First-principles data

With rev-vdW-DF2, we obtain for the band of the Si-O stretch of OH bonded to Si (mixed with the bend of OH bonded to Si; motion of the slab's own bonds; 8 modes per cell) at the reacting site before the step O-H* + MoCl5 → O-MoCl4* + HCl on OH-terminated α-cristobalite SiO2(101) with 4.9 single Si-OH groups per nm² (supercell cross-section 1.6 nm²) (remark: such values missed their lab check in r2SCAN+rVV10) a harmonic wavenumber (intensity-weighted mean) of 898 cm-1. With r²SCAN, we obtain for a pair made of a carbon-on-aluminum substitution and a chlorine-on-oxygen substitution (C_Al–Cl_O) in α-alumina (charge +1, C1 symmetry, local vibrational mode: the highest of 3, mainly a stretch of O-C) (remark: its lab check passed, but had no case like this) a harmonic wavenumber of 1163 cm-1, a harmonic wavenumber (¹³C in place of ¹²C at the defect's C) of 1133 cm-1 and a harmonic wavenumber (¹⁸O in place of ¹⁶O at an O 1.36 Å from the defect's C) of 1147 cm-1.